We ran DFT (r2SCAN) on Sc3AlSi2 [Immm] and found that its reflection dip wavelength λ_dip is 510 nm and its dip reflectivity R_dip is 41 %.

When CaPtAu2Ga4 [R-3m] is calculated with DFT (r2SCAN), the occupation n_5d per Pt atom is 8.9, the band center ε_5d − E_F of occupied Pt states is -4.09 eV, the occupation n_5d per Au atom is 9.7, the band center ε_5d − E_F of occupied Au states is -4.95 eV, the occupation n_4s per Ga atom is 1.3 and the band center ε_4s − E_F of occupied Ga states is -6.42 eV.

When La4Pt2Ag5 [#10] is calculated with DFT (r2SCAN), the elastic stiffness C44 is 23.8 GPa, the elastic stiffness C55 is 20.1 GPa, the elastic stiffness C66 is 19.5 GPa, the elastic stiffness C15 is -6.7 GPa, the elastic stiffness C25 is 1.1 GPa and the elastic stiffness C35 is 6.0 GPa.

When CaAl12O19 [P63/mmc] is calculated with hybrid DFT (HSE06), the theoretical band gap is 6.39 eV.

We ran r2SCAN+rVV10 on C12H16Br2CuN4O2 [#2] and found that its effective mass of holes at 6° to the a-axis is 1.3 m_0 and its effective mass of holes at 7° to the ac-plane normal is 8.4 m_0.

When ordered Ge0.4375Si0.5625 [#1] is calculated with DFT (r2SCAN), the elastic stiffness C44 is 48.5 GPa, the elastic stiffness C55 is 76.6 GPa, the elastic stiffness C66 is 76.7 GPa, the elastic stiffness C14 is 0.0 GPa, the elastic stiffness C15 is 0.0 GPa and the elastic stiffness C16 is -0.1 GPa.

When YAgGa2Al [#119] is calculated with DFT (r2SCAN), the compression modulus is 91 GPa.

When CsCuCrCl6 [C2] is calculated with r2SCAN+U+rVV10, the theoretical band gap is 0.96 eV.

We ran DFT (r2SCAN) on Ti2RuIr [#123] and found that its reflectance at 450 nm is 58 %, its reflectance at 550 nm is 53 %, its reflectance at 633 nm is 52 % and its reflectance at 650 nm is 51 %.

When C14H12O8S [P-1] is calculated with r2SCAN+rVV10, the occupation n_2p per C atom is 2.6, the centroid of the occupied C 2p PDOS (E_VBM = 0) is -5.05 eV, the occupation n_1s per H atom is 0.7, the centroid of the occupied H 1s PDOS (E_VBM = 0) is -5.39 eV, the occupation n_2p per O atom is 4.5 and the centroid of the occupied O 2p PDOS (E_VBM = 0) is -3.92 eV.

When NaTlB2Cl8 [#148] is calculated with r2SCAN+rVV10, the Bader partial charge averaged over Na sites is 0.89 e, the Bader partial charge averaged over Tl sites is 0.81 e, the Bader partial charge averaged over B sites is 2.05 e and the Bader partial charge averaged over Cl sites is -0.72 e.

We ran DFT (r2SCAN) on HfZr3Sn2N2 [#156] and found that its (ρλ)_max (worst transport axis) is 29.4 ×10⁻¹⁶ Ω m².

We ran r2SCAN with spin–orbit coupling on MnV2O6 [#12] and found that its magneto-crystalline anisotropy energy density K_MCA is 0.027 MJ/m³, its MCA energy is 0.019 meV per magnetic atom and its net spin magnetization is 0.50 T.

When C5H11ClN4O [#4] is calculated with r2SCAN+rVV10, the m*_h,b is 12 m_0, the hole effective mass at 3° from [101] is 13 m_0 and the hole effective mass at 17° from [10−1] is 14 m_0.

When CrSeS [P-6m2] is calculated with r2SCAN+rVV10, the ratio of bulk modulus to shear modulus is 1.77, the longitudinal speed of sound is 3.80 km/s, the transverse speed of sound is 2.16 km/s, the mean sound velocity v_m is 2.40 km/s, the T_Debye is 270 K and the minimum lattice thermal conductivity κ_min is 0.64 W/m-K.

We ran DFT (r2SCAN) on SrMgCd2F8 [#10] and found that its Bader partial charge averaged over Sr sites is 1.72 e, its Bader partial charge averaged over Mg sites is 1.80 e, its Bader partial charge averaged over Cd sites is 1.51 e and its Bader partial charge averaged over F sites is -0.82 e.

When KCaLaCl6 [#163] is calculated with hybrid DFT (HSE06), the theoretical band gap is 6.58 eV.

We ran r2SCAN+rVV10 on Ba2ZnZrSe5 [#36] and found that its elastic stiffness C11 is 98.3 GPa, its elastic stiffness C12 is 26.8 GPa, its elastic stiffness C13 is 33.4 GPa, its elastic stiffness C22 is 58.4 GPa, its elastic stiffness C23 is 33.1 GPa and its elastic stiffness C33 is 65.8 GPa.

We ran DFT (r2SCAN) on BaIrIn [#12] and found that its magnitude of C_Q(In) is 318 MHz and its maximum indium nuclear quadrupole resonance (NQR) frequency is 53.0 MHz.

When Y5Rh2Zn [#140] is calculated with DFT (r2SCAN), the rhodium electric field gradient (V_zz) is -5.80 ×10²¹ V/m², the quadrupole asymmetry parameter for rhodium is 0.32, the zinc electric field gradient (V_zz) is 1.04 ×10²¹ V/m², the quadrupole asymmetry parameter for zinc is 0.00, the magnitude of C_Q(Zn) is 3.06 MHz and the maximum zinc nuclear quadrupole resonance (NQR) frequency is 0.917 MHz.

When Ca2MgRu2 [#71] is calculated with DFT (r2SCAN), the mean Bader atomic volume of calcium is 15.1 Å³, the mean Bader atomic volume of magnesium is 8.8 Å³ and the mean Bader atomic volume of ruthenium is 35.2 Å³.

When La3Mg7Sn4 [#12] is calculated with DFT (r2SCAN), the plasma frequency ω_p is 1.86 eV, the RMS Fermi velocity is 3.50 ×10⁵ m/s, the ρ·λ is 54.0 ×10⁻¹⁶ Ω m², the ħω_p,min is 1.66 eV, the max. plasma freq. is 2.16 eV and the resistivity–mean free path product along the best axis is 41.5 ×10⁻¹⁶ Ω m².

When TiTaGaC [P63mc] is calculated with DFT (r2SCAN), the (ρλ)_max (worst transport axis) is 21.6 ×10⁻¹⁶ Ω m².

We ran DFT (r2SCAN) on Ac3Ta2N5S2 [I4/mmm] and found that its mean Bader atomic volume of actinium is 21.4 Å³, its mean Bader atomic volume of tantalum is 10.1 Å³, its mean Bader atomic volume of nitrogen is 13.6 Å³ and its mean Bader atomic volume of sulfur is 26.9 Å³.

When C14H14AgN5O2 [#13] is calculated with r2SCAN+rVV10, the occupation n_2p per N atom is 3.2, the centroid of the occupied N 2p PDOS (E_VBM = 0) is -4.89 eV, the occupation n_1s per H atom is 0.7 and the centroid of the occupied H 1s PDOS (E_VBM = 0) is -6.19 eV.

When La2Ir4PdGe3 [#115] is calculated with DFT (r2SCAN), the mean Bader atomic volume of lanthanum is 20.0 Å³, the mean Bader atomic volume of iridium is 21.7 Å³, the mean Bader atomic volume of palladium is 17.3 Å³ and the mean Bader atomic volume of germanium is 14.7 Å³.

When KZnPuO5 [C2/c] is calculated with DFT (r2SCAN), the E(VB) − E(VB−1) in the spin channel of the valence-band maximum is 0.10 eV.

We ran DFT (r2SCAN) on MgFeP [P4/nmm] and found that its compression modulus is 105 GPa.

When WF5 [#15] is calculated with r2SCAN+U+rVV10, the modulus of rigidity is 17.0 GPa, the elastic modulus is 41.9 GPa, the negative ratio of transverse to axial strain is 0.23, the D_calc is 5.88 g/cc, the bulk modulus −V(∂P/∂V) is 22.5 GPa and the universal anisotropy index A^U is 1.7.

We ran DFT (r2SCAN) on Ti4CoSb2 [#140] and found that its occupation n_5p per Sb atom is 3.8 and its band center ε_5p − E_F of occupied Sb states is -3.21 eV.

We ran DFT (r2SCAN) on FeNi3Pt4 [#139] and found that its magnetization M is 0.97 μB per atom.

We ran DFT (r2SCAN) on ScGa2Al6 [C2/m] and found that its magnitude of C_Q(Ga) is 22.5 MHz and its maximum gallium nuclear quadrupole resonance (NQR) frequency is 11.3 MHz.